DFT results

1. adsorbed H2 + adsorbed O → adsorbed OH + adsorbed H over Ru(10-15): harmonic transition-state theory on RPBE//rev-vdW-DF2 log10 k_fwd (s⁻¹ per site, unit coverages) at 200 °C 1.6, log10 k_fwd (s⁻¹ per site, unit coverages) at 300 °C 3.4, log10 k_fwd (s⁻¹ per site, unit coverages) at 400 °C 4.7, log10 of the site-normalized backward rate constant in s⁻¹ at unit coverages, 300 °C 2.0